DFT results

* CaAuZnSi2 [I-4m2]: r²SCAN mean Bader effective charge Q_B of Ca 1.41 e, mean Bader effective charge Q_B of Au -1.08 e, mean Bader effective charge Q_B of Zn 0.22 e, mean Bader effective charge Q_B of Si -0.28 e
* Pd₃AuBi [P2₁/m]: r²SCAN mean Bader effective charge Q_B of Pd -0.15 e, mean Bader effective charge Q_B of Au -0.22 e, mean Bader effective charge Q_B of Bi 0.68 e
* MnRuSi₂ [Pmma]: r²SCAN mean Bader effective charge Q_B of Mn -0.07 e, mean Bader effective charge Q_B of Ru -0.91 e, mean Bader effective charge Q_B of Si 0.49 e
* Cu3Zn7 [C2/m]: r²SCAN mean Bader effective charge Q_B of Cu -0.18 e, mean Bader effective charge Q_B of Zn 0.08 e
* La2Zn15Ga2 [R-3m]: r²SCAN mean Bader effective charge Q_B of La 1.38 e, mean Bader effective charge Q_B of Zn -0.15 e, mean Bader effective charge Q_B of Ga -0.22 e
* MnPtAl [P6₃/mmc]: r²SCAN mean Bader effective charge Q_B of Mn 0.76 e, mean Bader effective charge Q_B of Pt -2.67 e, mean Bader effective charge Q_B of Al 1.92 e
* FeNi₅Al₂ [Pbam]: r²SCAN mean Bader effective charge Q_B of Fe 0.21 e, mean Bader effective charge Q_B of Ni -0.83 e, mean Bader effective charge Q_B of Al 1.96 e
* Rb₂Zn(H₂P₂O₇)₂·2H₂O [P1̄]: r²SCAN mean Bader effective charge Q_B of Rb 0.91 e, mean Bader effective charge Q_B of Zn 1.47 e, mean Bader effective charge Q_B of H 0.66 e, mean Bader effective charge Q_B of P 3.87 e, mean Bader effective charge Q_B of O -1.50 e
* rubidium fluorosulfite [P2₁/m]: r²SCAN mean Bader effective charge Q_B of Rb 0.91 e, mean Bader effective charge Q_B of S 2.53 e, mean Bader effective charge Q_B of O -1.38 e, mean Bader effective charge Q_B of F -0.68 e
* BaAt₃ [P2₁/m]: r2SCAN+rVV10 mean Bader effective charge Q_B of Ba 1.45 e, mean Bader effective charge Q_B of At -0.48 e
* HoTiSi [P4/nmm]: r²SCAN mean Bader effective charge Q_B of Ho 1.40 e, mean Bader effective charge Q_B of Ti 0.85 e, mean Bader effective charge Q_B of Si -2.25 e
* NiSnTe [Pca2₁]: r²SCAN mean Bader effective charge Q_B of Ni -0.22 e, mean Bader effective charge Q_B of Sn 0.50 e, mean Bader effective charge Q_B of Te -0.28 e
* Ba₂InSbAs [P2₁/m]: r2SCAN+rVV10 mean Bader effective charge Q_B of Ba 1.29 e, mean Bader effective charge Q_B of In 0.15 e, mean Bader effective charge Q_B of Sb -1.26 e, mean Bader effective charge Q_B of As -1.47 e
* C₆H₆N₁₀O₈ [P1̄]: r2SCAN+rVV10 mean Bader effective charge Q_B of C 0.82 e, mean Bader effective charge Q_B of H 0.50 e, mean Bader effective charge Q_B of O -0.50 e, mean Bader effective charge Q_B of N -0.39 e
* SrCu₂GaF₈ [P1̄]: r2SCAN+U mean Bader effective charge Q_B of Sr 1.74 e, mean Bader effective charge Q_B of Cu 1.14 e, mean Bader effective charge Q_B of Ga 2.20 e, mean Bader effective charge Q_B of F -0.78 e
* Rb₂PuF₆ [P3̄m1]: r2SCAN+U mean Bader effective charge Q_B of Rb 0.92 e, mean Bader effective charge Q_B of Pu 2.70 e, mean Bader effective charge Q_B of F -0.76 e
* LiCo₅Al₆ [Cmmm]: r²SCAN mean Bader effective charge Q_B of Li 0.81 e, mean Bader effective charge Q_B of Co -2.28 e, mean Bader effective charge Q_B of Al 1.77 e
* PS₅Cl [P1]: r2SCAN+rVV10 mean Bader effective charge Q_B of P 1.80 e, mean Bader effective charge Q_B of S -0.25 e, mean Bader effective charge Q_B of Cl -0.56 e
* Sr₂OBr₂ [Ibam]: r2SCAN+rVV10 mean Bader effective charge Q_B of Sr 1.57 e, mean Bader effective charge Q_B of O -1.48 e, mean Bader effective charge Q_B of Br -0.83 e
* La₂Rh₅Zn₂In [P4/mbm]: r²SCAN mean Bader effective charge Q_B of La 1.47 e, mean Bader effective charge Q_B of Rh -0.73 e, mean Bader effective charge Q_B of Zn 0.13 e, mean Bader effective charge Q_B of In 0.44 e
* Zr₂FeNiIr₂Al₂ [P4̄m2]: r²SCAN mean Bader effective charge Q_B of Zr 1.63 e, mean Bader effective charge Q_B of Fe -0.52 e, mean Bader effective charge Q_B of Ni -0.68 e, mean Bader effective charge Q_B of Ir -2.69 e, mean Bader effective charge Q_B of Al 1.66 e
* Rb₃VBr₆ [P2₁/c]: r2SCAN+U+rVV10 mean Bader effective charge Q_B of Rb 0.85 e, mean Bader effective charge Q_B of V 1.67 e, mean Bader effective charge Q_B of Br -0.70 e
* Ag₂CdSiTe₃Se [Cm]: r2SCAN+rVV10 mean Bader effective charge Q_B of Ag 0.19 e, mean Bader effective charge Q_B of Cd 0.67 e, mean Bader effective charge Q_B of Si 1.22 e, mean Bader effective charge Q_B of Te -0.45 e, mean Bader effective charge Q_B of Se -0.90 e
* Sr₂SnGe₂ [P4/mbm]: r²SCAN mean Bader effective charge Q_B of Sr 1.34 e, mean Bader effective charge Q_B of Sn -0.52 e, mean Bader effective charge Q_B of Ge -1.08 e